First-principles data

formula; space group; system; functional; remark; result
amorphous Si3N4 with 4.3 F and 4.3 NH per nm²; -; etch step (*N)2(*NH)SiF + F2(g) → (*N)2SiF2···*NHF (F2 adding across the Si-N back bond (to *NH)), at the Si that starts bonded to F at 1.59, N at 1.69, N at 1.80 and N at 1.84 Å, 1.16 nm² cell; r2SCAN+rVV10; "not checked against measurements; one patch of a glass that a learned potential made; one site of one small amorphous model; the surface is metastable, as it has a lower form"; reaction energy (from the separated reactants to the product, at the best site found) -2.24 eV
anatase TiO2; I41/amd; vacancy of Ti, net spin 2 μB at charge 0 and 1 μB at charge -1, in a metastable form at charge -1; HISS; "one charge is never the lowest (negative U); the host also self-traps holes; such values missed their lab check"; vertical emission energy if radiative (hole capture at charge -1) 0.82 eV
hydroxylated α-Al₂O₃(11̄02) surface with 4.1 terminal and 4.1 bridging OH groups per nm²; -; "Al atom (in C2H6Al; bonded to 2 C, and to 2 O of the surface) of reacted AlMe3 (split into C2H6Al (on Al and O) and CH3 (on Al)), coverage 0.82 per nm²"; r2SCAN ΔSCF on r2SCAN+rVV10 geometries; "its lab check passed, but had no case like this; other products may be lower"; "core-level Al 2p3/2 binding-energy shift (relative to the substrate's own line) 0.11 eV; initial-state part of the Al 2p3/2 shift (relative to the substrate's own line) -0.02 eV; final-state (screening) part of the Al 2p3/2 shift (relative to the substrate's own line) 0.13 eV"
monoclinic HfO₂; -; C-Lu pair (CO–LuHf), charge +2, spin 1/2, on the O site with 3 Hf at a mean 2.08 Å, about C1 symmetry, nucleus: C with 2 O at 1.37 to 1.41 Å, 2 Hf at 2.30 to 2.50 Å and 1 Lu at 2.65 Å, part of the defect and with the most spin; r2SCAN on HSE06 geometries; -; net spin on the atom (in its Voronoi cell) 0.537 electrons
cubic Y2O3; Ia-3; F on O's site next to Hf on Y's site, charge -2, spin 1, on the Y site with 6 O at a mean 2.28 Å, about C1 symmetry, nucleus: Y with 5 O at 2.26 to 2.34 Å and 1 F at 2.32 Å, 3.69 Å from the atom with the most spin; PBEsol on HSE06 geometries; "hardly checked against measurements for such a metal; the orbital term is left out, and may be large; the isotropic part lacks core polarization"; "isotropic ⁸⁹Y hyperfine coupling a -11.3 MHz; axial ⁸⁹Y hyperfine coupling b (A∥ = a + 2b) -0.91 MHz"
Mo₂C; Pbcn, no. 60; Au diffusion by exchange with a vacancy, on Mo's site, paired with a vacancy of Mo, axes a < c < b; optB86b-vdW on r2SCAN geometries; not checked against measurements; solute-vacancy binding energy (positive if they attract) 0.56 eV
oxygen-vacancy–fluorine complex near the interface of o-Hf₀.₅Zr₀.₅O₂(100) grown on a-SiO₂; -; 3.0 Å into the orthorhombic Hf0.5Zr0.5O2 from interface 1; HSE; "one site in one model; a nearby site is lower; a lower state of another sort isn't counted; not checked against measurements"; "binding energy (positive if bound) relative to a free F atom (Fermi level at the VBM of orthorhombic Hf0.5Zr0.5O2) 2.74 eV; binding energy (positive if bound) relative to a free F atom (Fermi level at mid-gap of orthorhombic Hf0.5Zr0.5O2) 5.52 eV"
NiSi₂; Fm3̄m, no. 225; dissolved Sb, rich limits set by the pure elements or spontaneous vacancies, ignoring other compounds; r²SCAN; not checked against measurements; "equilibrium activation energy of diffusion as an interstitial, from its most stable site (Ni-rich) 6.22 eV; equilibrium activation energy of diffusion as an interstitial, from its most stable site (Si-rich) 6.05 eV"